Simulation summary

With r²SCAN, we obtain for Co at the Ni position (Co<sub>Ni</sub>) in Ti-Ni-Al compound Ti<sub>2</sub>Ni<sub>2</sub>Al (space group P4/mbm) (1/12 substitution) an energy of substitution of 0.37 eV.
With r²SCAN, we obtain for Pb at the Al position (Pb<sub>Al</sub>) in elpasolite-type AlF<sub>6</sub>NaRb<sub>2</sub> (1/4 substitution) (remark: doubtful: two programs disagree under PBEsol) an energy of substitution of 8.30 eV.
With SCAN+rVV10, we obtain for F substituting for O in AgZn2AlO4 (space group I-42m) (1 in 20) (remark: doubtful: it includes the strain energy of another functional's geometry) an energy of substitution of 0.02 eV.
With r²SCAN+rVV10+SOC, we obtain for Ga at the In position (Ga<sub>In</sub>) (11-fold site) in Sc-Ni-In compound Sc<sub>3</sub>Ni<sub>2</sub>In<sub>4</sub> (space group P-6) (1/12 substitution) (remark: doubtful: it includes the strain energy of another functional's geometry) an energy of substitution of -0.31 eV.
With SevenNet-l3i5+D3(BJ) (machine-learned potential), we obtain for As at the O position (As<sub>O</sub>) (site 1 of 3) in NaH<sub>3</sub>N<sub>2</sub>C<sub>2</sub>O<sub>3</sub> (space group P2<sub>1</sub>/m) (1/12 substitution) an energy of substitution of 3.24 eV.
Calculations on Cl at the Se position (Cl<sub>Se</sub>) in BaCuLaS<sub>2</sub>Se (space group Cmcm) (1/6 substitution) with HSE (remark: doubtful: it includes the strain energy of another functional's geometry) yield an energy of substitution of 0.65 eV.
With r²SCAN, we obtain for Pt at the Mg position (Pt<sub>Mg</sub>) in antifluorite Mg<sub>2</sub>Si (1/16 substitution) (remark: doubtful) an energy of substitution of 0.12 eV.
Calculations on Sr substituting for K in KNaNb2O6 (space group Pm) (1 in 4) with r²SCAN+rVV10 (remark: doubtful) yield an energy of substitution of -2.41 eV.
Calculations on Al substituting for Ge in HfRu2Ge (space group Fm-3m) (1 in 8) with r²SCAN yield an energy of substitution of -0.85 eV.
With PET-OMat-S (machine-learned potential), we obtain for Gd at the Sr position (Gd<sub>Sr</sub>) (4-fold site) in strontium hafnium oxide (SrHfO<sub>3</sub>) (space group Cmcm) (1/8 substitution) an energy of substitution of 0.05 eV.
With HSE, we obtain for As at the N position (As<sub>N</sub>) in rocksalt HfN (1/27 substitution) an energy of substitution of 5.12 eV.
Calculations on Ir at the Mg position (Ir<sub>Mg</sub>) in ringwoodite (Mg<sub>2</sub>O<sub>4</sub>Si) (1/8 substitution) with vdW-DF2 (remark: doubtful: it includes the strain energy of another functional's geometry) yield an energy of substitution of 7.42 eV.
With MACE-MPA-0+D3(BJ) (machine-learned potential), we obtain for Br at the S position (Br<sub>S</sub>) (site 2 of 3) in CuS<sub>7</sub>SiY<sub>3</sub> (space group P6<sub>3</sub>) (1/14 substitution) an energy of substitution of 0.28 eV.
With GGA-PBEsol, we obtain for Pb at the Ga position (Pb<sub>Ga</sub>) in ordered Ga<sub>0.25</sub>Al<sub>0.75</sub>Sb (space group Pm) (1/4 substitution) an energy of substitution of 1.07 eV.
With GGA-PBEsol, we obtain for Cu at the Ni position (Cu<sub>Ni</sub>) in D019 InNi<sub>3</sub> (1/18 substitution) an energy of substitution of 0.00 eV.
Calculations on Pb at the Co position (Pb<sub>Co</sub>) (12-fold site) in Co-Al compound Co<sub>2</sub>Al<sub>5</sub> (space group P6<sub>3</sub>/mmc) (1/8 substitution) with optB86b-vdW (remark: doubtful: it includes the strain energy of another functional's geometry) yield an energy of substitution of 5.19 eV.
With MACE-MPA-0 (machine-learned potential), we obtain for B substituting for Si (site 4 of 4) in TiSi4C5 (space group Cm) (1 in 12) an energy of substitution of 1.88 eV.
With GGA-PBEsol, we obtain for Co at the Pt position (Co<sub>Pt</sub>) in Pt-Pd-Cu-Sn compound PtPdCuSn (space group I-4m2) (1/8 substitution) (remark: doubtful) an energy of substitution of 0.91 eV.
With r²SCAN+SOC, we obtain for Ba at the Sr position (Ba<sub>Sr</sub>) in Sr-La-Ag compound SrLa<sub>2</sub>Ag (space group P4mm) (1/8 substitution) an energy of substitution of 0.09 eV.
With HSE, we obtain for Hf at the Ti position (Hf<sub>Ti</sub>) in As<sub>3</sub>SiTi<sub>2</sub> (space group P-4m2) (1/8 substitution) (remark: doubtful: it includes the strain energy of another functional's geometry) an energy of substitution of -0.17 eV.
With r²SCAN, we obtain for P at the F position (P<sub>F</sub>) in strontium lead fluoride (Sr<sub>5</sub>Pb<sub>3</sub>F) (space group Fmmm) (1/4 substitution) (remark: doubtful: a label or description may not fit the structure that was computed) an energy of substitution of 5.30 eV.
With HSE, we obtain for P at the S position (P<sub>S</sub>) in titanium silver sulfide (Ti<sub>3</sub>AgS<sub>6</sub>) (space group P-31c) (1/24 substitution) an energy of substitution of 1.38 eV.
Calculations on In at the Hg position (In<sub>Hg</sub>) (next to 2 Se and 2 Te) in Cd<sub>2</sub>Hg<sub>4</sub>Se<sub>3</sub>Te<sub>3</sub> (space group Cm) (1/12 substitution) with BEEF-vdW (remark: doubtful) yield an energy of substitution of -0.60 eV.
Calculations on Pb at the Ge position (Pb<sub>Ge</sub>) in α-cristobalite GeO<sub>2</sub> (space group P4<sub>1</sub>2<sub>1</sub>2) (1/8 substitution) with r²SCAN yield an energy of substitution of 3.56 eV.